Computed values

Task: estimate the PBEsol result for Hg2ZnSe3 in P3m1.
Answer: calculated energy gap between occupied and unoccupied states 0.000 eV

Q: What does vdW-DF-cx give for a nitrogen substitutional on oxygen (N_{O}) (3-fold site) in MgNi4O8 in R-3m (12.5% N doping)?
A: The calculated energy gap between occupied and unoccupied states is 0.000 eV.

Q: What does SCAN+rVV10 give for Hf substituting for Nb (site 5 of 5) in Nb2AsP in C2 (1 in 16) (remark: doubtful)?
A: The calculated energy gap between occupied and unoccupied states is 0.000 eV.

Q: What does HSE06 give for Br substituting for O in Cs4RuO4 in I4/m (1 in 16) (remark: not the ground state)?
A: The calculated energy gap between occupied and unoccupied states is 0.559 eV, the net spin magnetisation per cell is 7 Bohr magnetons and the maximum local spin moment is 1.197 Bohr magnetons.

Q: What does DD-RSH-CAM give for a tantalum substitutional on indium (Ta_{In}) in β-indium monoselenide in P63/mmc (sublattice concentration 1/16)?
A: The calculated energy gap between occupied and unoccupied states is 1.028 eV, the net spin magnetisation per cell is 2 Bohr magnetons and the maximum local spin moment is 1.264 Bohr magnetons.

Task: estimate the r2SCAN result for a phosphorus substitutional on nitrogen (P_{N}) (next to 3 Al and 3 Sc) in Sc2In2Al3N7 in R-3m (14.3% P doping).
Answer: calculated energy gap between occupied and unoccupied states 0.000 eV

Task: estimate the GW (G0W0 from r²SCAN) result for a nitrogen substitutional on oxygen (N_{O}) (site 2 of 4) in SiO2 (silica) in Pmma (sublattice concentration 1/24).
Answer: calculated energy gap between occupied and unoccupied states 4.762 eV

Q: What does rev-vdW-DF2 give for an yttrium substitutional on molybdenum (Y_{Mo}) in 2H-molybdenum ditelluride in P63/mmc (sublattice concentration 1/8)?
A: The calculated energy gap between occupied and unoccupied states is 0.000 eV.

Q: What does DD-RSH-CAM give for a selenium substitutional on chlorine (Se_{Cl}) (site 1 of 6) in KTcCl3 in Cc (sublattice concentration 1/24)?
A: The calculated energy gap between occupied and unoccupied states is 3.434 eV, the net spin magnetisation per cell is 1 Bohr magnetons and the maximum local spin moment is 1.331 Bohr magnetons.

Q: What does r2SCAN give for a neutral P vacancy (site 4 of 5) in In6Al2P5Sb3 in Pm (32-atom cell)?
A: The calculated energy gap between occupied and unoccupied states is 0.000 eV.

Q: What does BLYP give for a neutral tin monovacancy (V_{Sn}) (site 1 of 2) in SnSi6 in Cm (42-atom supercell)?
A: The calculated energy gap between occupied and unoccupied states is 0.000 eV.

Task: estimate the SCAN+rVV10 result for InGa5As4Sb2 in P3m1 (remark: doubtful: the cell isn't fully relaxed).
Answer: calculated energy gap between occupied and unoccupied states 0.000 eV

Q: What does PBEsol give for In6PSb5 in Cm?
A: The calculated energy gap between occupied and unoccupied states is 0.000 eV.

Q: What does DD-RSH-CAM give for a scandium substitutional on tantalum (Sc_{Ta}) in M-yttrium tantalate in C2/c (sublattice concentration 1/4)?
A: The calculated energy gap between occupied and unoccupied states is 3.670 eV, the net spin magnetisation per cell is 2 Bohr magnetons and the maximum local spin moment is 0.745 Bohr magnetons.

Task: estimate the PBEsol result for Mg2Hg5Te7 in Cm.
Answer: calculated energy gap between occupied and unoccupied states 0.000 eV

Task: estimate the OFR2 result for a tellurium substitutional on iodine (Te_{I}) in Zr2IBr5 in Amm2 (sublattice concentration 1/4).
Answer: calculated energy gap between occupied and unoccupied states 0.000 eV